First-principles data

Q: What does HSE06 give for Ta2Ba2O7 (space group Cmcm)?
A: The calculated band-gap energy is 4.42 eV.

Q: What does HSE06 give for MgNdCsTe3 (space group Cmcm) (remark: 4f levels left out)?
A: The calculated band-gap energy is 2.27 eV.

Q: What does HSE06 give for CeI2F (space group P63/mmc)?
A: The calculated band-gap energy is 3.57 eV.

Q: What does r²SCAN give for SnV6Sb (space group Amm2)?
A: The calculated band-gap energy is 0.00 eV.

Task: estimate the r²SCAN result for NdOs4P12 (space group Im-3) (remark: 4f levels left out).
Answer: calculated band-gap energy 0.00 eV

Task: estimate the HSE06 result for RaHf(AsO4)2 (space group C2/m).
Answer: calculated band-gap energy 6.03 eV

Task: estimate the r2SCAN+rVV10 result for NpTl2KBr6 (space group P21/c).
Answer: calculated band-gap energy 1.90 eV

Task: estimate the HSE06 result for VTiLa2S6 (space group P21/c).
Answer: calculated band-gap energy 1.19 eV

Q: What does r²SCAN give for BiZrHfAs (space group P63mc)?
A: The calculated band-gap energy is 0.00 eV.

Task: estimate the HSE06 result for Ca3Fe2Mo2O12 (space group P1).
Answer: calculated band-gap energy 2.98 eV

Task: estimate the HSE06 result for CuLi2Cl3 (space group Imm2).
Answer: calculated band-gap energy 4.16 eV

Task: estimate the HSE06 result for CoPaPN (space group P4/nmm).
Answer: calculated band-gap energy 0.00 eV

Task: estimate the HSE06 result for FeSr2O3Br (space group P4/nmm).
Answer: calculated band-gap energy 3.90 eV

Q: What does HSE06 give for Zn2YbSb2 (space group P-3m1)?
A: The calculated band-gap energy is 0.00 eV.

Task: estimate the HSE06 result for Sr3Ca5Mn7FeO24 (space group Cm).
Answer: calculated band-gap energy 0.00 eV

Q: What does HSE06 give for Cu2LiF5 (space group Cmcm)?
A: The calculated band-gap energy is 4.70 eV.